{"formula": "ordered SnS0.25Se0.75", "sg": "Pm, monoclinic", "xc": "rev-vdW-DF2", "heat of formation [eV per atom]": -0.51}
{"formula": "In4N2SbAs", "sg": "Pmm2, orthorhombic", "case": "2 + 2 superlattice", "xc": "DFT (PBEsol)", "heat of formation [eV per atom]": 0.18}
{"formula": "TaNbAsP", "sg": "Imm2, orthorhombic", "case": "1 + 1 superlattice", "xc": "SevenNet-0 (machine-learned potential)", "heat of formation [eV per atom]": -0.74}
{"formula": "Zn4S2SeTe", "sg": "Pm, monoclinic", "xc": "PET-MAD-S 1.6 (machine-learned potential)", "heat of formation [eV per atom]": -0.84}
{"formula": "NbWS3Te", "sg": "P3m1", "case": "1 + 1 superlattice", "xc": "rev-vdW-DF2", "heat of formation [eV per atom]": -0.82}
{"formula": "Bi2Te3", "case": "ultrathin sheet", "xc": "DFT-LDA", "heat of formation [eV per atom]": -0.15}
{"formula": "PtNiGe2", "sg": "Pmc21, orthorhombic", "xc": "DFT-LDA", "heat of formation [eV per atom]": -0.38}
{"formula": "Ga3AlN2Sb2", "sg": "Cm, monoclinic", "xc": "MACE-MPA-0 (machine-learned potential)", "heat of formation [eV per atom]": -0.15}